1. Co4ZnGa11 (P2/m): r2SCAN shortest Co–Ga distance 2.30 angstrom, shortest Co–Zn distance 2.41 angstrom
2. NaSr2NpTe4 (P2/m): r2SCAN+rVV10 shortest Np–Te distance 3.15 angstrom, shortest Na–Te distance 3.20 angstrom, shortest Sr–Te distance 3.28 angstrom